Q: What does DFT (r2SCAN) give for a (110) slab of In4Pd5Zr (space group P4/mmm, tetragonal) (7.1 Å slab)?
A: The density of states within about 0.2 eV of the Fermi level is 0.557 states/eV per atom.

Q: What does DFT (PBEsol) give for a sheet of W2SnTe2S2Se2?
A: The theoretical band gap is 0.00 eV.

Task: estimate the DFT (r2SCAN) result for a (110) slab of Au5Ta (space group P4/mmm, tetragonal) (4.1 Å slab).
Answer: theoretical band gap 0.00 eV

Q: What does PET-MAD-S 1.6 (machine-learned potential) give for Sn7In2 (space group P-31m, trigonal) (remark: without LO-TO splitting)?
A: The top optical phonon is 90 cm-1.

Q: What does PET-MAD-S 1.6 (machine-learned potential) give for a (100) slab of SnIrBaGe (space group P4/nmm, tetragonal) (10.5 Å slab)?
A: The surface energy is 0.71 J/m2.

Q: What does vdW-DF-cx give for a slab model of the (001) surface of WZrSi (around 8 Å in thickness, indices relative to the ordered structure's axes, outermost Zr exchanged for Ta)?
A: The density of states within about 0.2 eV of the Fermi level is 0.644 states/eV per atom.

Task: estimate the DFT (r2SCAN) result for a Cu dopant on a Pd site (site 2 of 3) in AgPd4La2Si3 (space group P-4m2, tetragonal) (substitution level 1/16).
Answer: lattice constant a 4.333 Å, lattice constant c 10.09 Å, mean distance from the doped site to its 4 nearest neighbours 2.439 Å and change in volume per atom -0.382 %

Task: estimate the r2SCAN+D3(BJ) result for a (001) slab of Ga4SiO8 (space group C2/m, monoclinic) (7.5 Å slab).
Answer: electron affinity 5.29 eV

Q: What does BEEF-vdW give for a Sn dopant on a vanadium site in IrMoV2 (space group Fm-3m, cubic) (substitution level 1/16)?
A: The density of states within about 0.4 eV of the Fermi level is 1.141 states/eV per atom.

Task: estimate the PET-MAD-S 1.6+D3(BJ) (machine-learned potential) result for In4K4AsP3 (space group P1, triclinic).
Answer: energy of formation -0.56 eV/atom

Task: estimate the hybrid DFT (HSE06) result for hexagonal TaB2.
Answer: theoretical band gap 0.00 eV
Experiment gives it a band gap of 0 eV (metallic, no gap).

Q: What does SG4 give for a (10-10) slab of Sn2AlPd6 (space group P-62m, hexagonal) (6.1 Å slab)?
A: The density of states within about 0.2 eV of the Fermi level is 0.367 states/eV per atom.

Q: What does DFT (r2SCAN) give for Ti2La4N4TeS3 (space group Amm2, orthorhombic)?
A: The energy of formation is -2.05 eV/atom.

Q: What does SCAN0 give for Mg4TeS3O16 (space group P-43m, cubic)?
A: The theoretical band gap is 6.69 eV.

Q: What does PET-MAD-S 1.6 (machine-learned potential) give for Mg4Se3S (space group R3m, rhombohedral)?
A: The volume is 32.0 Å³/atom.

Task: estimate the DFT (PBEsol) result for In5Zr4Sc (space group P4/mmm, tetragonal).
Answer: volume 21.3 Å³/atom

Q: What does SG4 give for a (100) slab of Cu3Pd2Y2 (space group C2/m, monoclinic) (13.3 Å slab)?
A: The density of states within about 0.2 eV of the Fermi level is 0.518 states/eV per atom.

Task: estimate the MS0 result for Br substituting for Te (6-fold site) in Nb3Te4 (space group P63/m) (1 in 16).
Answer: density of states within about 0.4 eV of the Fermi level 0.387 states/eV per atom

Task: estimate the vdW-DF-cx result for neutral S on the Se site (site 2 of 2) in In3Se2S (space group C2/m, monoclinic) (supercell of 36 atoms).
Answer: theoretical widest gap near the Fermi level 1.074 eV and theoretical gap between filled and empty levels 1.074 eV

Task: estimate the DFT (r2SCAN) result for CrInCs2I3Cl3 (space group Fmm2, orthorhombic).
Answer: mean electron mass 0.25 m_e

Q: What does DFT (r2SCAN) give for Zn3YMg3 (space group P63/m, hexagonal)?
A: The density of states within about 0.4 eV of the Fermi level is 0.362 states/eV per atom.

Q: What does r2SCAN+D3(BJ) give for a freestanding sheet of ReMo2WSe8 (space group Pm, monoclinic) (N = 2 layers)?
A: The density of states within about 0.2 eV of the Fermi level is 0.427 states/eV per atom.

Q: What does DFT (PBEsol) give for a (100) slab of Ga2Cu4Au5 (space group C2/m, monoclinic) (4.3 Å slab)?
A: The work function is 4.79 eV.

Q: What does DFT (r2SCAN) give for GaAl3HgSb4Te (space group Pm, monoclinic)?
A: The mean electron mass is 0.08 m_e.